DFT results

## Ta2V4O15 (space group #85)
DFT-r2SCAN results
volume per atom: 13 Å3/atom